Compound	System	Method	Remark	Result
EtOH adsorbed on fluorinated rutile GeO2(110), with 5.6 terminal F and 5.6 bridging F per nm²	molecularly adsorbed at 0.93 per nm²	r2SCAN+rVV10	the gap nearly closes, so it's sensitive to the cell and method	deformation energy of the substrate 0.02 eV; ΔE_def of the adsorbate 0.00 eV; interaction energy between the deformed adsorbate and the deformed surface -0.53 eV; dispersion component of the adsorption energy from the nonlocal correlation functional -0.21 eV
N2H4 adsorbed on bare monoclinic HfO2(001)	coverage 0.95 per nm², intact	r2SCAN+rVV10	the surface is metastable, as it has a lower form	deformation energy of the substrate 0.51 eV; ΔE_def of the adsorbate 0.06 eV; interaction energy between the deformed adsorbate and the deformed surface -2.70 eV; dispersion component of the adsorption energy from the nonlocal correlation functional -0.27 eV; adsorption-induced change in zero-point energy 0.13 eV; highest normal-mode wavenumber of the adsorbate in the harmonic approximation 3499 cm⁻¹
BCl₃ on hydroxylated m-ZrO₂ (1̄11) with 2.3 on-top OH, 2.3 bridging OH and 2.3 co-adsorbed H₂O molecules per nm²	molecularly adsorbed at 0.75 per nm²	r2SCAN+rVV10	a bond of the surface opens	deformation energy of the substrate 2.19 eV; ΔE_def of the adsorbate 2.36 eV; interaction energy between the deformed adsorbate and the deformed surface -6.71 eV; dispersion component of the adsorption energy from the nonlocal correlation functional -0.45 eV; adsorption-induced change in zero-point energy 0.03 eV; highest normal-mode wavenumber of the adsorbate in the harmonic approximation 1194 cm⁻¹
COS adsorbed on H-terminated Si(111), with one H on each top Si atom	molecularly adsorbed at 0.87 per nm²	r2SCAN+rVV10	-	deformation energy of the substrate 0.00 eV; ΔE_def of the adsorbate 0.00 eV; interaction energy between the deformed adsorbate and the deformed surface -0.16 eV; dispersion component of the adsorption energy from the nonlocal correlation functional -0.12 eV; adsorption-induced change in zero-point energy 0.01 eV; highest normal-mode wavenumber of the adsorbate in the harmonic approximation 2107 cm⁻¹
SiH₂Cl₂ on chlorinated α-Al₂O₃(0001) whose surface carries 5.1 terminal Cl and 5.1 bridging OH groups per square nanometre	molecularly adsorbed at 0.73 per nm²	r2SCAN+rVV10	-	deformation energy of the substrate 0.00 eV; ΔE_def of the adsorbate 0.00 eV; interaction energy between the deformed adsorbate and the deformed surface -0.20 eV; dispersion component of the adsorption energy from the nonlocal correlation functional -0.15 eV; adsorption-induced change in zero-point energy 0.01 eV; highest normal-mode wavenumber of the adsorbate in the harmonic approximation 2278 cm⁻¹
trimethylsilane molecule on a clean Ni(111) surface	molecularly adsorbed at 1.20 per nm²	r2SCAN+rVV10	at best metastable, as a reacted form is lower in r2SCAN+rVV10	deformation energy of the substrate 0.00 eV; ΔE_def of the adsorbate 0.01 eV; interaction energy between the deformed adsorbate and the deformed surface -0.50 eV; dispersion component of the adsorption energy from the nonlocal correlation functional -0.36 eV
AlMe2(OiPr) adsorbed on a free monolayer of WS2	coverage 0.72 per nm², intact	r2SCAN+rVV10	-	deformation energy of the substrate 0.00 eV; ΔE_def of the adsorbate 0.11 eV; interaction energy between the deformed adsorbate and the deformed surface -0.78 eV; dispersion component of the adsorption energy from the nonlocal correlation functional -0.48 eV
HfCp(NMe2)3 adsorbed on bare Ta(110)	coverage 0.81 per nm², intact	r2SCAN+rVV10	partly dissociated, with a bond stretched by over 18%	deformation energy of the substrate 0.69 eV; ΔE_def of the adsorbate 5.81 eV; interaction energy between the deformed adsorbate and the deformed surface -10.35 eV
CHF3 adsorbed on fluorinated bixbyite In2O3(111), with 3.4 bridging F per nm²	coverage 0.56 per nm², intact	r2SCAN+rVV10	-	deformation energy of the substrate 0.03 eV; ΔE_def of the adsorbate 0.03 eV; interaction energy between the deformed adsorbate and the deformed surface -0.65 eV; dispersion component of the adsorption energy from the nonlocal correlation functional -0.22 eV; adsorption-induced change in zero-point energy 0.02 eV; highest normal-mode wavenumber of the adsorbate in the harmonic approximation 3144 cm⁻¹
Me3Si-N(CH3)2 on the bare IrO₂(110) surface	molecularly adsorbed at 0.83 per nm²	r2SCAN+rVV10	distant slab atoms move, so it may depend on the cell's size; the thin slab distorts; at best metastable, as a reacted form is lower in r2SCAN+rVV10	deformation energy of the substrate 0.39 eV; ΔE_def of the adsorbate 0.73 eV; interaction energy between the deformed adsorbate and the deformed surface -4.07 eV; dispersion component of the adsorption energy from the nonlocal correlation functional -0.79 eV
Zr(NEtMe)4 adsorbed on bare Pd(111)	coverage 0.61 per nm², intact	r2SCAN+rVV10	-	deformation energy of the substrate 0.37 eV; ΔE_def of the adsorbate 1.32 eV; interaction energy between the deformed adsorbate and the deformed surface -5.53 eV; dispersion component of the adsorption energy from the nonlocal correlation functional -1.60 eV
BF3 adsorbed on hydroxylated wurtzite ZnO(0001), with 5.6 bridging OH per nm²	coverage 0.92 per nm², intact	r2SCAN+rVV10	the slab has an unscreened polarization field; a bond of the surface opens	deformation energy of the substrate 1.42 eV; ΔE_def of the adsorbate 2.54 eV; interaction energy between the deformed adsorbate and the deformed surface -6.39 eV; dispersion component of the adsorption energy from the nonlocal correlation functional -0.18 eV; adsorption-induced change in zero-point energy 0.03 eV; highest normal-mode wavenumber of the adsorbate in the harmonic approximation 1212 cm⁻¹
adsorption structure of XeF₂ on bare, non-hydroxylated β-Ga₂O₃(010)	molecularly adsorbed at 0.73 per nm²	r2SCAN+rVV10	the surface is metastable, as it has a lower form; at best metastable, as a reacted form is lower in r2SCAN+rVV10	deformation energy of the substrate 0.22 eV; ΔE_def of the adsorbate 0.17 eV; interaction energy between the deformed adsorbate and the deformed surface -1.57 eV; dispersion component of the adsorption energy from the nonlocal correlation functional -0.21 eV; adsorption-induced change in zero-point energy 0.02 eV; highest normal-mode wavenumber of the adsorbate in the harmonic approximation 556 cm⁻¹
SiH₂I₂/GaN(101̄0), clean surface	molecularly adsorbed at 1.01 per nm²	r2SCAN+rVV10	at best metastable, as a reacted form is lower in r2SCAN+rVV10	deformation energy of the substrate 0.06 eV; ΔE_def of the adsorbate 0.04 eV; interaction energy between the deformed adsorbate and the deformed surface -1.13 eV; dispersion component of the adsorption energy from the nonlocal correlation functional -0.46 eV; adsorption-induced change in zero-point energy 0.01 eV; highest normal-mode wavenumber of the adsorbate in the harmonic approximation 2276 cm⁻¹
GaMe3 adsorbed on TiN(111), with a full layer of F in the places of the next N	molecularly adsorbed at 1.08 per nm²	r2SCAN+rVV10	an idealized termination	deformation energy of the substrate 0.02 eV; ΔE_def of the adsorbate 0.02 eV; interaction energy between the deformed adsorbate and the deformed surface -0.52 eV; dispersion component of the adsorption energy from the nonlocal correlation functional -0.34 eV
O₃ adsorbed on (2×2)-reconstructed GaAs(100) ending in As-S pairs	molecularly adsorbed at 0.78 per nm²	r2SCAN+rVV10	at best metastable, as a reacted form is lower in r2SCAN+rVV10	deformation energy of the substrate 0.61 eV; ΔE_def of the adsorbate 1.89 eV; interaction energy between the deformed adsorbate and the deformed surface -4.10 eV; dispersion component of the adsorption energy from the nonlocal correlation functional -0.17 eV; adsorption-induced change in zero-point energy 0.04 eV; highest normal-mode wavenumber of the adsorbate in the harmonic approximation 913 cm⁻¹